[r²SCAN+D3(BJ)] rhombohedral Ti3Si4C7 (R3m): E_f = -0.28 eV/atom
[rMS-RPBEl] NaKSe (P4/nmm): E_f = -0.89 eV/atom